Simulation summary

Q: What does DD-r²SCAN give for sodium at the hafnium position (Na(Hf)) in monoclinic hafnia (P2₁/c) (N↑ − N↓ equivalent to 1 μB at q = 0 and 0 μB at q = -1, higher-lying local minimum at q = -1) (remark: the host also self-traps holes; such values missed their lab check)?
A: The vertical emission energy for radiative capture of a hole by the defect in charge state -1 is 0.45 eV and the vertical photoionization energy for hole emission from charge state 0 is 3.78 eV.